Simulation summary

4H-silicon carbide in P6<sub>3</sub>mc, Fe<sub>i</sub>, 4H polytype, charge -1, spin 1/2, about C1 symmetry, nucleus: Si with 4 C at 1.88 to 2.03 Å and 1 Fe at 2.19 Å, 2.19 Å from the atom with the most spin by hybrid DFT (HSE06) (remark: the isotropic part lacks core polarization) → ²⁹Si isotropic hyperfine coupling constant 12.1 MHz, axial component b of the ²⁹Si hyperfine tensor (A∥ = a + 2b) -4.29 MHz
c-silicon, C<sub>Si</sub>-Zn<sub>Si</sub>, charge -1, spin 1/2, about Cs symmetry, nucleus: Si with 3 Si at 2.33 to 2.37 Å and 1 Zn at 2.51 Å, with the most spin, mean of 2 alike by hybrid DFT (HSE06) (remark: the isotropic part lacks core polarization) → ²⁹Si isotropic hyperfine coupling constant -131 MHz, axial component b of the ²⁹Si hyperfine tensor (A∥ = a + 2b) -26.3 MHz
beta-silicon nitride in P6<sub>3</sub>/m, C<sub>Si</sub>-Va<sub>Si</sub>, charge 0, spin 1, about C1 symmetry, nucleus: Si with 4 N at 1.72 to 1.74 Å, 1.72 Å from the atom with the most spin by hybrid DFT (HSE06) (remark: the ground state is unsure; the isotropic part lacks core polarization) → ²⁹Si isotropic hyperfine coupling constant 14.5 MHz, axial component b of the ²⁹Si hyperfine tensor (A∥ = a + 2b) -0.72 MHz
quartz (silica) in P3<sub>2</sub>21, Al<sub>Si</sub>-N<sub>O</sub>, charge 0, spin 1, about C1 symmetry, nucleus: Si with 3 O at 1.59 Å and 1 N at 1.77 Å, 1.77 Å from the atom with the most spin by hybrid DFT (HSE06) (remark: the isotropic part lacks core polarization) → ²⁹Si isotropic hyperfine coupling constant 27.3 MHz, axial component b of the ²⁹Si hyperfine tensor (A∥ = a + 2b) -0.86 MHz
zinc-blende SiGe in F-43m, interstitial Si, an ordered alloy, charge -1, spin 1/2, about C1 symmetry, nucleus: Si with 1 Si at 2.37 Å and 3 Ge at 2.41 to 2.42 Å, 2.92 Å from the atom with the most spin by r2SCAN on HSE06 geometries (remark: the state is in doubt; probably depends on the cell's size; the isotropic part lacks core polarization) → ²⁹Si isotropic hyperfine coupling constant -124 MHz, axial component b of the ²⁹Si hyperfine tensor (A∥ = a + 2b) -2.82 MHz